Ga2GeO5 (Pnnm) was studied in r2SCAN, averaged at 300 K, over all directions, where its mean hole effective mass mh* equals 5.43 m₀.
Within r2SCAN+rVV10, averaged at 300 K, La3GaO6 (Cmc21) is found to have a mean hole effective mass mh* of 4.54 m₀.
Within r2SCAN, averaged at 300 K, over all directions, Mg5SeS4 (I4/mmm) is found to have a mean hole effective mass mh* of 1.04 m₀.
stannite Cu2CdSnTe4 was studied in r2SCAN+rVV10, without spin-orbit coupling, averaged at 300 K, over all directions, where its mean hole effective mass mh* equals 0.54 m₀.